Computed values

compound	symmetry	case	method	remark	result
NiPtHfO6	P42nm	at 300 K	r²SCAN+U	-	a-axis phonon thermal conductivity κph 7.0 W/m·K; lattice thermal conductivity κl in the b direction 7.0 W/m·K; phonon thermal conductivity parallel to c 6.4 W/m·K
rhombohedral CaZrB2O6	R-3	at 600 K	r2SCAN	-	lattice thermal conductivity 3.6 W/m·K; lattice thermal conductivity without isotope scattering 3.7 W/m·K; κL at 100 nm grain size 3.0 W/m·K; lattice heat diffusivity 1.2 mm²/s; volumetric heat capacity at constant volume 3.11 MJ/(m³ K); mode-heat-capacity-weighted average anharmonic linewidth as a percentage of frequency 3.6
Gd7O12	R-3	at 600 K	r2SCAN	metallic, and in good metals electrons carry most of the heat; the lattice part leaves out scattering by electrons, so may be too high	a-axis phonon thermal conductivity κph 1.8 W/m·K; lattice thermal conductivity κl in the b direction 1.8 W/m·K; phonon thermal conductivity parallel to c 1.9 W/m·K
cubic ScBa2SbO6	Fm-3m	at 300 K	r2SCAN	-	lattice thermal conductivity 8.9 W/m·K; lattice thermal conductivity without isotope scattering 9.0 W/m·K; κL at 100 nm grain size 5.5 W/m·K; lattice heat diffusivity 3.7 mm²/s; volumetric heat capacity at constant volume 2.42 MJ/(m³ K); mode-heat-capacity-weighted average anharmonic linewidth as a percentage of frequency 1.5
monoclinic BaSe2	C2/c	at 300 K	r²SCAN+rVV10	-	lattice thermal conductivity 1.8 W/m·K; lattice thermal conductivity without isotope scattering 1.8 W/m·K; κL at 100 nm grain size 1.4 W/m·K; lattice heat diffusivity 1.5 mm²/s; volumetric heat capacity at constant volume 1.22 MJ/(m³ K); mode-heat-capacity-weighted average anharmonic linewidth as a percentage of frequency 2.9
LaCuZnP2	P3m1	at 600 K	r2SCAN	-	lattice thermal conductivity 2.3 W/m·K; lattice thermal conductivity without isotope scattering 2.3 W/m·K; κL at 100 nm grain size 1.9 W/m·K; lattice heat diffusivity 1.1 mm²/s; volumetric heat capacity at constant volume 2.10 MJ/(m³ K); mode-heat-capacity-weighted average anharmonic linewidth as a percentage of frequency 4.4
tetragonal Bi2HoO4Br	P4/mmm	at 600 K	r2SCAN	-	a-axis phonon thermal conductivity κph 4.5 W/m·K; lattice thermal conductivity κl in the b direction 4.5 W/m·K; phonon thermal conductivity parallel to c 0.77 W/m·K
orthorhombic IrCa3N3	Cmcm	at 600 K	r2SCAN	-	a-axis phonon thermal conductivity κph 2.6 W/m·K; lattice thermal conductivity κl in the b direction 2.6 W/m·K; phonon thermal conductivity parallel to c 3.5 W/m·K